Simulation summary

Calculations on KNa3O2 (#115) with HLE16 yield a conduction-band effective mass of 0.52 m₀.
Calculations on Ca2Bi2AlBO8 (#8) with r2SCAN+D3(BJ) (remark: doubtful) yield a conduction-band effective mass of 1.00 m₀.
Calculations on HgCd4S2Se3 (#160) with r²SCAN yield a conduction-band effective mass of 0.08 m₀.
Calculations on Rb4TeSe (P4/mmm) with r2SCAN+D4 yield a conduction-band effective mass of 0.33 m₀.